| formula | space group | case | theory | remark | result |
|---|---|---|---|---|---|
| the product complex of the gas-phase abstraction WF6 + CH3 → WF5 + CH3F | - | doublet | ωB97M-V//ωB97X-D3(BJ) | not checked against measurements; strong spin-orbit coupling is left out | 298 K enthalpy referenced to the isolated reactants -42.2 kJ mol⁻¹ |
| amorphous InGaZnO4 (cooled at 270 K/ps) | - | O atom (bonded to 1 In, 1 Ga and 2 Zn; 3.71 Å from the defect) at an O vacancy holding one H (charge -1; as H on metal; the missing O was bonded to 2 In and 1 Ga; nearest metals In at 1.8 Å, Ga at 2.1 Å, In at 2.4 Å, In at 3.5 Å and Ga at 3.5 Å) | HSE06 on r2SCAN geometries | such values missed their lab check; a learned potential made the glass; it may ionize in a larger cell; metals trap two of the electrons, and in HSE06 such forms are almost never as stable as charge +1; the sign means little, as η is near 1 | ¹⁷O C_Q -2.48 MHz |
| zinc-blende ZnS | - | Na_Zn–H_i complex, charge 0, C3v symmetry, local vibrational mode: the 6th highest of 8, mostly of atoms other than the defect's H and Na, 2-fold degenerate, in a phonon gap | r²SCAN | - | fraction of the mode's kinetic energy on one S atom 1.35 Å from the defect H atom 0.63; fractional contribution to the mode kinetic energy from a Zn atom in the neighbourhood of the defect 0.06; mode kinetic energy fraction on the defect H 0.06 |
| parallel bilayer InSe sliding from the AbbA BccB to the AbbA CaaC configuration | - | out-of-plane pressure of 0.5 GPa, stacking labeled bottom to top, anions in uppercase | DFT-LDA | not checked against measurements | lattice constant (fixed at the monolayer value) 3.951 Å; change in electrostatic potential difference across the slab (vacuum above minus vacuum below) 33.0 mV; switchable vertical polarization in 2D (half the absolute difference in areal dipole density between the two states) 0.146 pC/m; sliding energy barrier 27.65 meV per unit cell; E_barrier/A for interlayer sliding 2.045 meV Å⁻²; maximum shear stress along the interlayer sliding path 457 MPa |
| a-Si3N4 surface at coverages of 4.3 nm⁻² for NH2 and 4.3 nm⁻² for NH | - | O atom (bonded to C, and to Si of the surface) of intact adsorbed butanal, at a coverage of 0.86/nm² | r2SCAN+rVV10 | one small patch, and a learned potential made the glass; the surface is metastable, as it has a lower form; at best metastable, as a reacted form is lower | d(O–C) 1.39 Å; bond length between adsorbate O and surface Si 1.76 Å; Δz above the uppermost heavy atom of the adsorbate-free surface -0.2 Å |
| gas-phase dissociation Pt(CO)3(NH3)⁻ (in loosely held pieces) → Pt(CO)2(NH3)⁻ (as loosely held pieces) + CO | - | - | ωB97M-V//ωB97X-D3(BJ) | not checked against measurements | ΔE of dissociation at 0 K 1.21 eV |
| monoclinic HfO2 | - | C_O–H_i complex, O site, CN = 4 (Hf), d_avg = 2.20 Å, M = 1 μB (q = -2), 0 μB (q = -3) | HISS | one charge is never the lowest (negative U); the pair isn't bound at some charges; such values missed their lab check | vertical emission energy for radiative electron capture at charge state -2 1.66 eV; vertical excitation energy from the defect level to the CBM, initial charge state -3 3.75 eV |
| Si(100)-(2×1):H with one H per dimer atom | - | reaction Si-H* + SiMe3(NMe2) → Si-SiMe3* + HNMe2 (SiMe3(NMe2) = (dimethylamino)trimethylsilane), 1.18 nm² periodic slab, gas held at 10 Pa | transition-state theory on optB88-vdW//r2SCAN+rVV10 | not checked against measurements | log10[k_des(product) (s⁻¹)] at 250 °C 12.7 |
| rutile TiO2 with 2 Sc for Ti and 1 O vacancy in 8 formula units | - | lowest arrangement found, stress-free, space group Imm2, the ideal rutile cell's axes a ≤ b | DFT-LDA | the same calculation in r2SCAN+rVV10 missed its lab check; undoped rutile TiO2 comes out much too soft | soft-mode wavenumber along a 225 cm^-1; frequency of the b-polarised soft phonon 225 cm^-1; soft-mode frequency along the c axis 275 cm^-1; soft-mode fraction of the ionic dielectric tensor component ε_ion,aa 0.39; soft-mode dielectric strength normalised to the sum over all polar phonons (E ∥ b) 0.39; fraction of the c-axis ionic permittivity due to the soft mode 0.50 |
| zinc-blende Si0.5Ge0.5 | - | Ta_Si, chemically ordered alloy, total spin moment of 0 μ_B in the +1 charge state and 1 μ_B in the 0 charge state, with the +1 state in a metastable geometry | r²SCAN | one charge would lose its carrier to a band | ΔQ (+1/0) 0.82 amu^½ Å; max. atomic displacement, +1/0 0.02 Å |
| Ga/1H-TaS2 monolayer with one upper-face S monovacancy (one Ga atom, no substrate) | - | - | RPBE on rev-vdW-DF2 geometries | not checked against measurements | penetration barrier from above, relative to the landing site 3.54 eV; Ea for penetration of the sheet from below, from the landing site 3.72 eV |
| gas-phase ion-pair dissociation e⁻ + FeI2(CO) → FeI(CO)⁺ + I⁻ + e⁻ | - | - | B2GP-PLYP-D3(BJ)//ωB97X-D3(BJ) | not checked against measurements | thermochemical reaction threshold ΔE(0 K) 7.38 eV |
| gaseous FeCl | - | - | PBE0-D3(BJ) | a ground state's spin is unsure | energy of the sextet relative to the quartet -18.0 kJ/mol |
| β-ZrF4(-111) | - | reaction ZrBr2* + 2 F* → Zr vacancy + ZrF2Br2(g) at a top Zr atom (originally bonded to 6 F), 1.80 nm² cell | rev-vdW-DF2//r2SCAN+rVV10 | not checked against measurements; a state may be metastable | etch product desorption energy 1.57 eV |
| bare W(110) slab | - | reaction Mo(PhEt)2 → C16H19Mo* + H* (by C-H scission; Mo(PhEt)2 = bis(ethylbenzene)molybdenum) at a full inhibitor layer of 3-hexyne (bound by hexyne → C6H9* + ½ H2; 3.4 per nm²), 1.48 nm² periodic slab, gas held at 10 Pa | transition-state theory on r2SCAN+rVV10 | not checked against measurements; a structure isn't fully relaxed; with estimated vibrations | log10 of the probability of reaction per gas-surface collision at 250 °C -15.6 |
| MoBr2 adsorbed on Si-terminated t-MoSi2(112) | - | - | rev-vdW-DF2 | - | net QTAIM charge on the adsorbate -0.76 e; work function change upon adsorption at one adsorbate per 1.24 nm² 0.22 eV; highest harmonic wavenumber of the adsorbate 254 cm^-1 |
| reaction [MoO2(OH)2(H2O)] + C6H6O2 ⇌ [MoO2(C6H5O2)(OH)(H2O)] + H2O in aqueous solution | - | ligand, in any protonation state: catecholate | ωB97M-V/SMD//B3LYP-D4 with 12 explicit outer waters | not checked against measurements, and ωB97M-V/SMD's mean absolute error on binding constants is 1.8 log units | log Keq at 25 °C 7.3; standard free energy of reaction (ΔG°_r, 25 °C) -41.4 kJ mol⁻¹ |
| TiN | Fm-3m | Al on Ti's site, rich limits set by the pure elements or spontaneous vacancies, ignoring other compounds | RPBE on r2SCAN geometries | not checked against measurements | solution energy of Al under Ti-rich conditions, relative to bulk Al 0.59 eV; solution energy of Al under N-rich conditions, relative to bulk Al -1.17 eV |
| MgIr3Si7 | R-3c | r2SCAN structure | r2SCAN + SOC | - | Sharvin conductance per unit area through the (0001) plane 0.256 ×10¹⁵ S/m²; Sharvin conductance per unit area through the (10-10) plane 0.271 ×10¹⁵ S/m²; Sharvin conductance per unit area through the (11-20) plane 0.271 ×10¹⁵ S/m²; Sharvin conductance per unit area through the (10-11) plane 0.274 ×10¹⁵ S/m² |
| α-cristobalite SiO2(101) with 4.9 single silanols per nm² | - | reaction O-Hf(MeCp)2(OMe)* + H2O → O-Hf(MeCp)2(OH)* + MeOH (co-reactant's ligand exchange; following O-H* + Hf(MeCp)2Me(OMe) → O-Hf(MeCp)2(OMe)* + CH4; the grafted Hf is bonded to one O of the surface), 1.63 nm² cell | r2SCAN+rVV10 | - | zero-point correction to Ea from the adsorbed state -0.08 eV; zero-point energy correction to the transition-state energy relative to the separated reactants 0.04 eV; ZPE correction to the adsorption energy of the unreacted adsorbed state 0.12 eV; zero-point correction to ΔE_rxn, from the separated reactants to the separated products 0.06 eV |
| Rh7B3 | P6_3mc | at the r2SCAN equilibrium geometry | r²SCAN | - | ⟨vF⟩ 1.79 ×10⁵ m/s |
| aqueous equilibrium [CoCl3(H2O)3]⁻ + Cl⁻ ⇌ [CoCl4]²⁻ + 3 H2O | - | - | r2SCAN-D4/SMD//B3LYP-D4 with 12 explicit outer waters | the same calculation in ωB97M-V/SMD missed its lab check; the method's mean absolute error on like measurements is 1.9 log units | log10 of the complex formation constant at 25 °C -3.0 |
| gaseous ReBr5 | - | - | PBE0-D3(BJ) | - | shortest Re–Br bond distance between the central atom and a ligand 2.350 Å; d_max(Re-Br), center to ligand 2.449 Å; intrinsic atomic orbital charge on the central Re 1.00 e; QTAIM charge on the central Re 1.59 e |
| gas-phase reaction Hf(NH2)2(NMe2)2 → Hf(NH2)(NMe2)2 + NH2 | - | - | ωB97M-V//PBE0-D3(BJ) | not checked against measurements | reaction enthalpy for bond cleavage at 298 K 446.5 kJ mol⁻¹; Gibbs free energy change of the reaction at 298 K and 1 bar 400 kJ mol⁻¹; Gibbs free energy change of the reaction at 500 K and 1 bar 369 kJ mol⁻¹; Gibbs free energy change of the reaction at 700 K and 1 bar 339 kJ mol⁻¹ |
| V_O in amorphous In-Zn-O (In:Zn = 1:3 at. ratio) | - | averaged over 4 sites whose O site has 2 In and 2 Zn neighbours | HSE | a learned potential made the glass; not checked against measurements | minimum activation energy for a single vacancy jump, charge state +2 1.04 eV |
| the reaction Ti(CH3)Cl* → Ti(CH3)* + Cl* on Al-terminated γ-TiAl(110) | - | - | rev-vdW-DF2 | this method puts whole depositions too far uphill | reaction energy E_rxn, non-interacting separate adsorbates 0.91 eV |
| surface reaction cyclo[CH(O)CHCHCHCH](ads) → cyclo[CCHCH(O)CHCH](ads) + H(ads) on Mo(321) | - | - | rev-vdW-DF2 | this method missed its lab check | activation barrier relative to the adsorbed reactant 0.81 eV |
| SiCl2OC(CH3)(CHC(CH3)(O)) adsorbed on Ru/Si-terminated CsCl-type RuSi(110) | - | - | rev-vdW-DF2 | this method missed its lab check | E_form relative to CH4, H2O, SiH4, HCl and H2 gases 1.15 eV |
| hafnon (HfSiO4) | - | V_Si, charge -3, spin 1/2, about Cs symmetry, nucleus: O with 2 Hf at 1.91 to 1.97 Å, 2.6 Å from the atom with the most spin | PBEsol on HSE06 geometries | this charge is never the stable one | a_iso(¹⁷O) -6.95 MHz; electron–nuclear dipolar coupling constant T for ¹⁷O (A∥ = A_iso + 2T) -5.13 MHz; electric quadrupole interaction constant eQV_zz/h of O-17 1.97 MHz; spin-up minus spin-down electron count in the atom's Voronoi cell 0.030 electrons |
| gaseous SiCl2(OH) | - | name: dichloro(hydroxo)silicon | binary-encounter-Bethe (BEB) theory on Hartree-Fock orbitals with an ωB97M-V threshold | not checked against measurements | total electron-impact ionization cross section Q_ion(10 eV) 0.138 Å²; total electron-impact ionization cross section Q_ion(12 eV) 0.355 Å²; total electron-impact ionization cross section Q_ion(15 eV) 1.19 Å²; total electron-impact ionization cross section Q_ion(20 eV) 3.54 Å²; total electron-impact ionization cross section Q_ion(30 eV) 6.90 Å²; total electron-impact ionization cross section Q_ion(50 eV) 9.71 Å² |
| aluminum-doped HfO2, monoclinic P21/c polymorph, 6.25% cation-site substitution, 1.56% of O sites vacant as compensation | - | Hf30Al2O63 SQS supercell, one configuration, matched to the polar phase's (111) plane at 0% biaxial strain, own lowest-energy orientation | r2SCAN+rVV10 | the monoclinic phase is strongly distorted | volume per cation site 34.56 Å³; mean in-plane stress (tensile positive) 3.0 GPa |
| BCl3 adsorbed on 4H-SiC(0001), with one H on each top Si atom | - | coverage 1.02 per nm², intact | HSE06-D3//r2SCAN+rVV10 | not checked against measurements | energy of adsorption, negative when adsorption is favorable -0.38 eV |